LAK with a full core hole on r²SCAN geometries run on amorphous In-Ga-Zn oxide (In:Ga:Zn = 10:1:1), O atom (neighbours In at 2.04 Å (which has 5 O), In at 2.07 Å (6 O), In at 2.14 Å (6 O), In at 2.45 Å (7 O)), defect-free, quenched sample 4, rearranged to a lower form, 1 eV broadening, energy scale calibrated to ZnO's measured peak (remark: such values missed their lab check; a learned potential made the glass) finished: onset of the O K-edge absorption (where the cross-section reaches 0.25 Mb) = 531.66 eV, centroid of the O K-edge absorption (over 528 to 548 eV) = 538.64 eV, peak energy of the O K-edge absorption (1st of 3 peaks) = 533.7 eV, peak energy of the O K-edge absorption (2nd of 3 peaks) = 538.4 eV, peak energy of the O K-edge absorption (3rd of 3 peaks) = 546.5 eV